First-principles data

At the transition-state theory on r2SCAN+rVV10 level, the reaction N-H* + SiH3(nBu) → N-SiH2(nBu)* + H2 (SiH3(nBu) = butylsilane) on NH₂/NH-terminated amorphous Si₃N₄ (4.3 NH₂/nm², 4.3 NH/nm²) (1.16 nm² cell, gas at 10 Pa) (remark: not checked against measurements; its edge-sharing tetrahedra may be unusually reactive; one patch of a glass that a learned potential made; the slab has a lower form) shows a log₁₀ of the Arrhenius prefactor for desorption of the gaseous reaction product, in s⁻¹, at 250 °C of 12.7 and a base-10 logarithm of the product desorption rate constant in s⁻¹ at 250 °C of 12.9.